crystal	symmetry	case	functional	thermopower at 600 K for electron doping of 10²⁰ cm⁻³ within the constant scattering time approximation [μV K⁻¹]	conductivity effective mass at an electron concentration of 10²⁰ cm⁻³ and 600 K [m0]	Fermi surface complexity factor at 600 K for an electron concentration of 10²⁰ cm⁻³	doping-optimized n-type power factor at 600 K for a 10 fs scattering time [μW/(cm K²)]	n-type PF_max (best axis, 600 K, τ = 10 fs) [μW/(cm K²)]	n-type power factor anisotropy at 600 K (best-axis peak over worst-axis value at the same doping)
Sb4Te3Se3	R3m, no. 160	temperature: 600, bands: hse06, doping: 20	Boltzmann transport at a constant relaxation time (r²SCAN's bands fitted to HSE06's, with spin-orbit coupling)	-81	0.48	0.5	3.7	32.4	1.0